{"formula": "YAl3O6", "sg": "C2/m", "xc": "Slack's formula on r2SCAN's elastic constants", "Slack-model lattice thermal conductivity κL at 300 K [W m⁻¹ K⁻¹]": 27.7}